DFT results

Ca₃Ag₂AuPSb₂ (space group #6) | DFT-r2SCAN | mixing energy relative to Ca₃Ag₃PSb₂ and Ca₃Au₃PSb₂ in the P-6 structure 0.645 meV atom⁻¹